DFT results

InGa<sub>3</sub>AlN<sub>5</sub> (#160) (+1.6% biaxial strain in the (0001) plane) was studied in PET-OMat-S (machine-learned potential), where its energy relative to the unstrained cell equals 6.856 meV/atom and its mean in-plane stress, positive in tension equals 5.412 GPa.
Within DFT (PBEsol), Sr<sub>6</sub>Bi<sub>3</sub>IBr<sub>2</sub> (#12) (+4.5% biaxial strain in the (001) plane, other dimensions held) is found to have an energy relative to the unstrained cell of 26.76 meV/atom and a mean in-plane stress, positive in tension of 2.333 GPa.
Within DFT (PBEsol), K<sub>4</sub>HClBr<sub>2</sub> (#10) (+2.25% biaxial strain in the (001) plane, other dimensions held) is found to have an energy relative to the unstrained cell of 3.241 meV/atom and a mean in-plane stress, positive in tension of 0.706 GPa.
Within rVV10, W3Se2Te4 (P-6m2) (-2.4% uniaxial strain along [0001]) is found to have an energy relative to the unstrained cell of 2.604 meV/atom and a uniaxial stress, positive in tension of -1.447 GPa.